First-principles data

When TaBr2Cl2 (Immm) is calculated with HSE06 hybrid DFT, the calculated band gap is 2.13 eV.